## C in Fd-3m, Si on C's site next to a vacancy of C, charge +1, spin 1/2, about C2h symmetry
DFT-HSE06 results
net unpaired spin on all carbon atoms combined: 0.99 electrons
net unpaired spin on all silicon atoms combined: 0.01 electrons

## baddeleyite (zirconium dioxide), yttrium at the zirconium position neighboring carbon at the oxygen position (Y(Zr)–C(O)), charge state 0, total spin 1/2, O site with CN = 3 (avg. O–Zr 2.09 Å), point group ≈ C1
PBEsol on HSE06 geometries results
net unpaired spin on all carbon atoms combined: 0.63 electrons
net unpaired spin on all oxygen atoms combined: 0.25 electrons
net unpaired spin on all yttrium atoms combined: 0.00 electrons
net unpaired spin on all zirconium atoms combined: 0.12 electrons

## disilicon dinitride oxide in Cmc2_1, antisite nitrogen on the oxygen sublattice neighboring carbon at the nitrogen position (N(O)–C(N)), charge state -1, total spin 1/2, approximate point group C1
PBEsol on HSE06 geometries results
net unpaired spin on all carbon atoms combined: 0.65 electrons
net unpaired spin on all nitrogen atoms combined: 0.23 electrons
net unpaired spin on all oxygen atoms combined: 0.05 electrons
net unpaired spin on all silicon atoms combined: 0.07 electrons

## 4H-SiC in P63mc, Ga on Si's site next to interstitial H, 4H polytype, charge -1, spin 1/2, on the quasi-cubic site of Si, about Cs symmetry
DD-PBE0 on HSE06 geometries results
remark: this charge is never the stable one
net unpaired spin on all carbon atoms combined: 0.35 electrons
net unpaired spin on all gallium atoms combined: 0.01 electrons
net unpaired spin on all hydrogen atoms combined: 0.47 electrons
net unpaired spin on all silicon atoms combined: 0.17 electrons